Computed values

- SrCoRuO5 [C2/c]: DFT (r2SCAN) net moment 0.12 μB per atom